Computed values

Within DFT (r2SCAN), Ru3PtCu2Al2 (Fmmm) (remark: doubtful: the cell and its end members may not have kept one structure) is found to have a mixing enthalpy with respect to P4/mmm Pt2CuAl and P4/mmm Ru2CuAl of 15.80 meV per atom.